We ran RPBE-D3//r2SCAN+rVV10 on SiMe3(OH) adsorbed on fluorinated α-Al2O3(0001), with 15.3 bridging F per nm² (adsorbed as the whole molecule, 0.73 per square nanometre) (remark: not checked against measurements) and found that its adsorption energy (negative if bound) is -0.35 eV.

When Hf(NMe2)4 adsorbed on β-Si3N4(0001) with 6.0 OH and 6.0 NH per nm² (adsorbed as the whole molecule, 0.67 per square nanometre) is calculated with RPA+rSE@PBEsol//r2SCAN+rVV10 (remark: not checked against measurements; the surface is metastable, as it has a lower form; at best metastable, as a reacted form is lower in r2SCAN+rVV10), the adsorption energy (negative if bound) is -0.92 eV.